Simulation summary

* BiZnInS4 (Imma, #74): HSE calculated band gap Eg 1.24 eV
* TlCuSbSe3 (P21/m, #11): r2SCAN+rVV10 average interband ε₂ between 800 and 2500 nm 9.7
* PbAu2Cl8 (I422, #97): r2SCAN+rVV10 formation energy from the elements -0.75 eV/atom
* Ba3Sb4O (P21/c, #14): r2SCAN+rVV10 E_above_hull 0.0 meV per atom, cohesive energy 3.99 eV/atom, calculated density 5.63 g/cc, energy of formation including the spin-orbit interaction -1.408 eV/atom